Computed values

baddeleyite-type HfO₂, tin replacing hafnium (Sn_Hf), charge state -2 by r2SCAN -> distance between Sn and its nearest O neighbour 2.13 Å, bond-stretching force constant k between Sn and its nearest O neighbor 5.3 eV/Å², Sn–O distance to the 2nd nearest O atom 2.16 Å, radial Sn–O force constant k_r (2nd closest neighbouring O atom) 4.0 eV/Å², 3rd shortest Sn–O interatomic distance 2.27 Å, Sn–O stretching force constant for the 3rd nearest O atom 1.7 eV/Å²
beta-Ga₂O₃, tin replacing gallium (Sn_Ga), Ga_oct site, defect charge +1 by HSE06 -> distance between Sn and its 3 nearest O neighbours 2.02 Å, spring constant along the Sn–O axis for each of the 3 nearest O atoms 11.0 eV/Å², d(Sn–O) for the 4th nearest O atom 2.07 Å, bond-stretching force constant k between Sn and its 4th closest O atom 8.2 eV/Å², Sn–O distance (5th to 6th nearest O atoms) 2.10 Å, k_stretch(Sn–O) for the 5th–6th nearest O 6.3 eV/Å²
rutile GeO₂, tin replacing germanium (Sn_Ge), uncharged by HSE06 -> distance between Sn and its 4 nearest O neighbours 2.00 Å, spring constant along the Sn–O axis for each of the 4 nearest O atoms 12.4 eV/Å², Sn–O distance (5th to 6th nearest O atoms) 2.01 Å, k_stretch(Sn–O) for the 5th–6th nearest O 11.1 eV/Å²